bilayer with Sb2Te2Se on top of GaSe by r2SCAN+rVV10 → E_b 13.4 meV/Å², interlayer distance d 3.62 Å, interface dipole Δ 0.0344 eV
bilayer with ScOBr on top of CdPSe3 by r2SCAN+rVV10 → E_b 10.2 meV/Å², interlayer distance d 3.54 Å, interface dipole Δ -0.0236 eV
bilayer with CdI2 on top of HfSeS by r2SCAN+rVV10 → E_b 11.2 meV/Å², interlayer distance d 3.56 Å, interface dipole Δ -0.0735 eV
MgCl2 on GeH by r2SCAN+rVV10 → E_b 6.64 meV/Å², interlayer distance d 2.66 Å, interface dipole Δ -0.0690 eV
PtSeS on SnSb2Te4 by r2SCAN+rVV10 → E_b 16.0 meV/Å², interlayer distance d 3.31 Å, interface dipole Δ 0.420 eV
bilayer with MoTeS on top of Mo0.25W0.75S2 by r2SCAN+rVV10 → E_b 17.9 meV/Å², interlayer distance d 3.36 Å, interface dipole Δ 0.0686 eV
WSi2N4 on GaSe by r2SCAN+rVV10 → E_b 16.1 meV/Å², interlayer distance d 3.43 Å, interface dipole Δ -0.109 eV
bilayer with PtSeS on top of Cu2WS4 by r2SCAN+rVV10 → E_b 13.4 meV/Å², interlayer distance d 3.15 Å, interface dipole Δ 0.105 eV
bilayer with BiOCl on top of GaS by r2SCAN+rVV10 → E_b 12.0 meV/Å², interlayer distance d 3.32 Å, interface dipole Δ -0.0226 eV
bilayer with MoSi2N4 on top of Mo0.5W0.5S2 by r2SCAN+rVV10 → E_b 20.2 meV/Å², interlayer distance d 3.35 Å, interface dipole Δ -0.0815 eV
bilayer with MoSe2 on top of PtSeS by r2SCAN+rVV10 → E_b 16.4 meV/Å², interlayer distance d 3.38 Å, interface dipole Δ -0.162 eV
CF on PtTe2 by r2SCAN+rVV10 → E_b 13.3 meV/Å², interlayer distance d 3.29 Å